Simulation summary

Q: What does r2SCAN give for a (101) slab of orthorhombic TaGe (space group Pnma, orthorhombic)?
A: The work function is 4.82 eV.

Task: estimate the r2SCAN result for a (-111) slab of triclinic W11Al4 (space group P-1, triclinic).
Answer: work function 4.51 eV

Q: What does r2SCAN give for a (120) slab of triclinic CePd7Au4 (space group P-1, triclinic)?
A: The work function is 4.56 eV.

Q: What does r2SCAN give for a (001) slab of tetragonal Nb3Au2 (space group I4/mmm, tetragonal)?
A: The work function is 4.73 eV.

Task: estimate the r2SCAN result for a (100) slab of monoclinic TbFeSi2 (space group P21/m, monoclinic).
Answer: work function 3.08 eV

Q: What does r2SCAN give for a (31-2) slab of monoclinic Zr4ON4 (space group C2/m, monoclinic)?
A: The work function is 2.24 eV.

Task: estimate the r2SCAN result for the (10-1) surface of ScNb2O6 (space group P21/c).
Answer: work function 4.38 eV

Task: estimate the r2SCAN result for the (10-10) surface of Zr4GaN2 (space group P63/mmc).
Answer: work function 3.75 eV

Q: What does r2SCAN give for a (010) slab of orthorhombic Hf2Ir (space group Pnma, orthorhombic)?
A: The work function is 4.08 eV.

Q: What does r2SCAN give for a (10-10) slab of hexagonal Hf3Ru3SiAs2 (space group P-62m, hexagonal)?
A: The work function is 3.91 eV.

Task: estimate the r2SCAN result for a (021) slab of orthorhombic Er2FeCo2 (space group Cmce, orthorhombic).
Answer: work function 2.86 eV

Q: What does r2SCAN give for a (021) slab of orthorhombic Zr2W3Si4 (space group Pnma, orthorhombic)?
A: The work function is 4.37 eV.

Task: estimate the r2SCAN result for the (023) surface of Ta3AlN (space group Cmcm).
Answer: work function 4.12 eV

Q: What does r2SCAN give for a (100) slab of cubic TaSn (space group P213, cubic)?
A: The work function is 4.17 eV.

Q: What does r2SCAN give for the (121) surface of Sc3Cu4Si4 (space group Immm)?
A: The work function is 4.31 eV.

Q: What does r2SCAN give for the (10-11) surface of ZrTc2 (space group P63/mmc)?
A: The work function is 3.46 eV.

Q: What does r2SCAN+rVV10 give for a (013) slab of orthorhombic LiNdBi (space group Pnma, orthorhombic)?
A: The work function is 3.31 eV.

Task: estimate the r2SCAN result for a (001) slab of tetragonal Nb2B (space group I4/mcm, tetragonal).
Answer: work function 4.89 eV

Task: estimate the PBEsol result for a (100) slab of cubic La4Si3 (space group I-43d, cubic).
Answer: work function 2.22 eV

Task: estimate the r2SCAN result for a (10-10) slab of hexagonal GdNi2Al3 (space group P6/mmm, hexagonal).
Answer: work function 4.26 eV

Task: estimate the r2SCAN result for the (210) surface of CeRuB2 (space group Pnma).
Answer: work function 3.25 eV

Task: estimate the r2SCAN result for a (112) slab of tetragonal ZrCu2Si2 (space group I4/mmm, tetragonal).
Answer: work function 4.69 eV

Task: estimate the r2SCAN result for a (11-23) slab of rhombohedral Ca2Pd3Ge (space group R-3m, rhombohedral).
Answer: work function 3.42 eV

Q: What does r2SCAN give for a (11-2) slab of monoclinic NbRh (space group P2/m, monoclinic)?
A: The work function is 4.39 eV.

Q: What does r2SCAN give for the (21-1) surface of Ti5O (space group C2/c)?
A: The work function is 3.45 eV.

Task: estimate the r2SCAN result for a (010) slab of orthorhombic NbNi2Ir (space group Cmcm, orthorhombic) (spin-restricted).
Answer: work function 4.89 eV

Q: What does r2SCAN give for a (132) slab of orthorhombic Ca3Ag2Ga9 (space group Pmmn, orthorhombic)?
A: The work function is 3.88 eV.

Task: estimate the r2SCAN result for the (10-12) surface of ScZr2N3 (space group P-3m1).
Answer: work function 2.02 eV

Q: What does r2SCAN+rVV10 give for a (001) slab of monoclinic Sc3Se2S2 (space group C2/m, monoclinic)?
A: The work function is 4.32 eV.

Q: What does r2SCAN give for the (310) surface of Y2MgCu2 (space group P4/mbm)?
A: The work function is 3.58 eV.

Q: What does r2SCAN+rVV10 give for a (10-11) slab of rhombohedral Li2Si (space group R-3m, rhombohedral)?
A: The work function is 2.72 eV.

Task: estimate the r2SCAN result for the (211) surface of Pt3Ge (space group I4/mcm).
Answer: work function 5.20 eV